Computed values

Within HSE06, yttrium at a substitutional site in diamond-cubic Ge (Fd3̄m, #227) (at the measured lattice, charge 0, spin 1/2, about C3v symmetry, nucleus: Ge with 3 Ge at 2.51 to 2.52 Å and 1 Y at 3.58 Å, with the most spin) (remark: this charge is never the stable one; probably depends on the cell's size; sensitive to the k-mesh) is found to have a net spin on the atom (in its Voronoi cell) of 0.178 electrons, a net s spin on the atom (in its PAW sphere) of 0.059 electrons, a net p spin on the atom (in its PAW sphere) of 0.069 electrons and a net d spin on the atom (in its PAW sphere) of -0.001 electrons.